Calculated properties

Li4SO3 in P3m1; DFT (PBEsol); E$_{form}$ -1.28 eV/atom